formula	symmetry	functional	calculated energy gap including spin-orbit interaction [eV]
hexagonal WBa3N3	P63/m	hybrid DFT (HSE06)	0.00
cubic SrBa8B6N12	Pm-3m	hybrid DFT (HSE06)	3.15
tetragonal Mo5Sb4	I4/m	DFT (r2SCAN)	0.00
tetragonal HfFeSr2O6	P4/mmm	r²SCAN+U	0.00
ThAg2	P6/mmm	DFT (r2SCAN)	0.00
Zr2Ir2Zn	Immm	DFT (r2SCAN)	0.00
Pd2AgAu8	C2/m	DFT (r2SCAN)	0.00
triclinic Pt2PdTe2	P-1	hybrid DFT (HSE06)	0.00
hexagonal AuScSi	P-62m	hybrid DFT (HSE06)	0.00
rhombohedral TaLa6O12	R-3	DFT (r2SCAN)	0.00
tetragonal PtPd3La2P4	P-4m2	hybrid DFT (HSE06)	0.00
ScPdPt2	P4/mmm	DFT (r2SCAN)	0.00